The reaction HF(g) → HF(surface, split or whole) on AlN(10-10), with one F on each top Al and one H on each top N, after adsorbing 6.5 HF per nm² (0.93 nm² surface cell) was studied in HSE06//r²SCAN+rVV10 (remark: not checked against measurements; a rebuilt layer, which a real surface needn't reach), where its mean ΔE_rxn from zero up to this coverage equals -1.07 eV and its mean energy change of the reaction on going from 4.3 nm⁻² to this coverage equals -1.33 eV.

solid Y2(C4H14NSi2)6 (C4H14NSi2 has SMILES C[SiH](C)[N-][SiH](C)C) (molecular crystal, space group P-1, 2 formula units per primitive cell) was studied in PBE0-D4//rev-vdW-DF2 (remark: the same calculation in rev-vdW-DF2 missed its lab check on differences between like compounds; melting and decomposition are ignored; this method overstates metal-organics' vapor pressures, on average over tenfold), where its decimal logarithm of the saturated vapour pressure in Pa at 25 °C equals -4.3, its decimal logarithm of the saturated vapour pressure in Pa at 100 °C equals 1.1, its decimal logarithm of the saturated vapour pressure in Pa at 150 °C equals 3.6, its decimal logarithm of the saturated vapour pressure in Pa at 200 °C equals 5.6 and its sublimation temperature T_sub at a vapour pressure of 1 mmHg equals 392 K.

The reaction Zn* + F* + CH3SH(g) → Zn(SCH3)* + HF(g) at a top Zn atom (originally bonded to 4 F and 1 O) on (101̄0) surface of fluorinated wurtzite-type ZnO, 11.9 F atoms/nm² (1.34 nm² surface cell) was studied in rev-vdW-DF2//r²SCAN+rVV10 (remark: not checked against measurements; the surface is metastable, as it has a lower form), where its ΔE_rxn for the ligand-uptake step equals -0.70 eV.

The point defect Oᵢ in monoclinic ZrO₂ (most stable configuration of each charge state) was studied in r²SCAN (remark: not checked against measurements), where its E(0/2−) - E_VBM equals 1.67 eV, its pressure derivative of the (0/-2) level position above the valence-band maximum equals -1 meV/GPa and its d[EC − ε(0/-2)]/dP equals 1 meV/GPa.

Within scalar-relativistic r²SCAN, an isolated pair of neutral Mg and Pt atoms (lowest electronic state found) is found to have an E(next) − E(lowest) for the electron configurations found at R = 0.25 Å of 0.97 eV, an E(next) − E(lowest) for the electron configurations found at R = 0.3 Å of 0.02 eV, an E(next) − E(lowest) for the electron configurations found at R = 0.35 Å of 0.98 eV, an E(next) − E(lowest) for the electron configurations found at R = 0.4 Å of 0.47 eV, an E(next) − E(lowest) for the electron configurations found at R = 0.45 Å of 0.32 eV and an E(next) − E(lowest) for the electron configurations found at R = 0.5 Å of 0.25 eV.

Within scalar-relativistic r²SCAN, an isolated neutral Fe–Ag atom pair (lowest electronic state located, positive if the negative end points away from Ag) is found to have a dipole moment at R = 1.3 Å of -0.10 D, a dipole moment at R = 1.4 Å of -0.55 D, a dipole moment at R = 1.5 Å of 0.15 D, a dipole moment at R = 1.6 Å of 0.01 D, a dipole moment at R = 1.8 Å of -0.25 D and a dipole moment at R = 2 Å of -0.31 D.

Within ωB97M-V with measured sublimation enthalpies, the reaction MoOCl3(g) + 3/2 H2O(g) → Mo(s) + 5/4 O2(g) + 3 HCl(g) (remark: this method missed its lab check) is found to have a 298 K reaction enthalpy of 5.27 eV.

Within r²SCAN-D4//ωB97X-D3(BJ), the gas-phase EI fragmentation pathway PdOCl + e⁻ → PdCl + O⁺ + 2e⁻ (remark: not checked against measurements) is found to have a 0 K thermochemical limit for the reaction of 16.93 eV.

a single Ta atom adsorbed on the pristine β-Mo₂N(001) surface was studied in transition-state theory on rev-vdW-DF2 (remark: the same calculation in r2SCAN+rVV10 missed its lab check on barriers; the adatom is metastable, as it's lower once it enters or rearranges the surface), where its surface-diffusion hop rate per path, lowest-barrier direction, 25 °C equals 4.3e-05 s⁻¹, its surface-diffusion hop rate per path, lowest-barrier direction, 100 °C equals 0.099 s⁻¹, its surface-diffusion hop rate per path, lowest-barrier direction, 250 °C equals 680 s⁻¹ and its surface-diffusion hop rate per path, lowest-barrier direction, 400 °C equals 92000 s⁻¹.

Within rev-vdW-DF2, the conversion of the adsorbed aluminum complex Al(acac)(CH₃) to Al(CH₃)* and acac* on Al₃Sc(111) terminated by a plane of aluminum and scandium atoms (acac: acetylacetonate) (remark: DFT didn't follow the whole path) is found to have a r(Al···O) of the scissile bond in the transition structure of 1.82 Å, a modulus of the imaginary harmonic frequency of the transition structure on a rigid slab of 122 cm^-1, a Bader charge on the adsorbate in the transition state (net) of -1.98 e and an E_ZPE(TS) − E_ZPE(IS) of 0.00 eV.

Within rev-vdW-DF2, the Rh(C₂H₅)Cl₂* fragmentation step giving RhCl₂* + C₂H₅* on an Rh(111) slab (remark: this method missed its lab check) is found to have a forward barrier Ea,fwd, referenced to the adsorbed reactant of 0.53 eV.

Within B2GP-PLYP-D3(BJ)//ωB97X-D3(BJ), the gas-phase dissociative electron attachment e⁻ + SiMe2(vinyl) → SiMe2⁻ + C2H3 (remark: not checked against measurements) is found to have a 0 K thermochemical limit for the reaction of 2.75 eV.

Within HSE06, a Si dangling bond (backed by two Si and one Ge) near the interface of HfO2/SiO2 on Si0.75Ge0.25(001) strained to Si (0.5 Å into the Si0.75Ge0.25 from interface 1, the upper (001) face of Si0.75Ge0.25 against SiO2) (remark: one site in one model) is found to have a net spin magnetic moment in charge state +1 of 0.00 Bohr magnetons, a length of the shortest bond formed by the Si atom, with Ge, charge state +1 of 2.334 Å and an atomic charge of Si in the intrinsic atomic orbital basis, charge state +1 of 0.16 e.

a metal–ferroelectric–metal stack (Pca2_1 HfO₂ (001) film, TaN (001) electrodes, short-circuited) (8 cation planes thick, rock-salt TaN strained to fit the film, abrupt single-domain model, polarization counted from cubic fluorite, at the interface that the polarization points toward) was studied in r²SCAN+rVV10 (remark: not checked against measurements; the electrode is strained by up to 6.4%; an electrode reconstructed; the film reconstructed here), where its interfacial separation (outermost film cations to first electrode plane) equals 2.41 Å, its rumpling of the electrode's first atomic plane equals 1.45 Å, its net Bader charge on the half of the electrode adjacent to the interface equals -0.89 e/nm², its average Bader charge of the film's outermost O atoms equals -1.32 e and its maximum protrusion of film oxygen beyond the film's outermost cations equals 0.69 Å.

The reaction Hf* + 4 F* + 3 Zn(C2H5)2(g) → Hf vacancy + HfF(C2H5)3(g) + 3 ZnF(C2H5)(g) at a top Hf atom (originally bonded to 5 F and 1 O) on amorphous HfO2 with 6.7 F per nm² (1.19 nm² cell) was studied in ωB97M-V//r²SCAN+rVV10 (remark: r2SCAN+rVV10 missed its lab check on which materials etch; one patch of a glass that a learned potential made; the surface is metastable, as it has a lower form), where its overall reaction energy per atom removed equals 8.02 eV.

Within rev-vdW-DF2, the reaction CH₃CHO* + O* → CH₂CHO* + OH* on the Ru(0001) surface is found to have a r(C···H) of the scissile bond in the transition structure of 1.43 Å, a H-O separation at the saddle point for the nascent bond of 1.20 Å, a modulus of the imaginary harmonic frequency of the transition structure on a rigid slab of 1098 cm^-1, a Bader charge on the adsorbate in the transition state (net) of -0.98 e and an E_ZPE(TS) − E_ZPE(IS) of -0.12 eV.